CdDyCsSe₃ [Cmcm, orthorhombic] / r²SCAN+rVV10 / modulus of rigidity (G) 18 GPa / Young's modulus 45 GPa
Cr₄Ti₃C₇ [R3̄m, rhombohedral] / DFT-PBEsol / modulus of rigidity (G) 204 GPa / Young's modulus 504 GPa